First-principles data

With r2SCAN+rVV10, we obtain for nickel gallium sulfide (P-3m1) an effective mass of electrons in the (001) plane of 1.6 m0 and an electron effective mass m_e* along the c direction of 2.4 m0.
Calculations on Hf2CrBa3O9 (C2/m) with HSE06 yield a largest unsigned sphere-projected magnetic moment among chromium sites of 1.72 μ_B.